[PBE+D3(BJ)] V2Ti2S7Se [P3m1]: magnetic moment = 0.11 μB/atom
[DFT (PBEsol)] K2RbBiCl6 [Fm-3m], at 1.5 GPa: hole mass (harmonic mean over directions) = 0.809 m_e
[PET-MAD-S 1.6+D3(BJ) (machine-learned potential)] ordered WS1.25Se0.75 [#156], -1.5% (0001) biaxial strain: energy relative to the unstrained cell = 7.753 meV/atom, mean in-plane stress, positive in tension = -4.423 GPa
[DFT (PBEsol)] Mo2N [R-3m], +2.25% shear strain between [0001] and [1-100]: density of states within about 0.2 eV of the Fermi level = 0.561 states/eV per atom, mean Fermi velocity = 4.148 10⁵ m/s, energy relative to the unstrained cell = 2.055 meV/atom, shear stress = 2.570 GPa
[BLYP] CaV2O6 [#12]: volume = 15.7 Å³/atom
[DFT (r2SCAN)] LuCN [#12]: density = 8.495 g/cm³, mean distance to the nearest neighbour = 1.681 Å, lattice constant a = 6.371 Å, lattice constant b = 3.635 Å, lattice constant c = 6.801 Å, β of the conventional cell = 93.90 °
[DFT (PBEsol)] ordered ZnS0.5Se0.5 [#156], +2.25% (0001) biaxial strain: electron effective mass = 0.14 m_e
[DFT (PBE)] AuNi2 [I4/mmm], spins alternating (110) planes: magnetic moment = 0.00 μB/atom
[DFT (LDA)] Ge2MoCrTe6, sheet, -1% biaxial strain in its plane: work function = 5.16 eV
[SevenNet-0 (machine-learned potential)] In3Na5O4 [#12] (remark: without LO-TO splitting): highest zone-center phonon = 385 cm-1
[DFT (PBEsol)] Li6MgF8 [#225]: density = 2.662 g/cm³, mean distance to the nearest neighbour = 1.994 Å, lattice constant a = 8.162 Å, mean distance from the F site to its first shell of neighbours = 2.028 Å
[WC] YVO3 [Imma] (remark: doubtful: it includes the strain energy of another functional's geometry): formation energy = -2.98 eV/atom
[DFT (PBE)] Fe2Ga [#65], using the Fe2Sn cell parameters: density of states within about 0.4 eV of the Fermi level = 0.841 states/eV per atom, largest spin moment on one atom = 2.416 μB
[hybrid DFT (HSE06)] HfTiSe4, sheet: theoretical smallest direct gap = 0.687 eV
[r2SCAN+rVV10] ordered GeS0.25Se0.5Te0.25 [#6]: formation energy = -0.17 eV/atom
[DFT (LDA)] As3Se2S [#164], P = 20 GPa: density of states within about 0.2 eV of the Fermi level = 0.419 states/eV per atom